LiCaP [P63/mmc] by r2SCAN+rVV10 → lowest zone-center optical phonon frequency 108 cm⁻¹, top of the phonon spectrum at Γ with the LO–TO correction applied 502 cm⁻¹, average frequency ω_avg of the polar lattice vibrations 119 cm⁻¹